Simulation summary

When ordered Ba$_{0.6}$Sr$_{0.2}$Ca$_{0.2}$ in Cmcm is calculated with DFT-r2SCAN, the shear modulus is 5.1 GPa, the Young's modulus is 13.0 GPa, the ν is 0.28, the calculated density is 3.05 g cm⁻³, the bulk modulus is 9.7 GPa and the universal elastic anisotropy index is 3.9.